crystal	system	theory	remark	deformation energy of the surface [eV]	E(adsorbate in adsorbed geometry) − E(relaxed free adsorbate) [eV]	adsorbate-slab interaction energy, excluding deformation energies [eV]	adsorption energy contribution from nonlocal vdW correlation [eV]	change in zero-point energy upon adsorption [eV]	highest harmonic vibrational frequency of the adsorbate [cm^-1]
O3 adsorbed on InP(100)-(2×2), ending in P dimers with one H each	non-dissociative adsorption, θ = 0.72 nm⁻²	r²SCAN+rVV10	at best metastable, as a reacted form is lower in r2SCAN+rVV10; a bond of the surface opens	2.15	1.75	-6.80	-0.18	0.03	937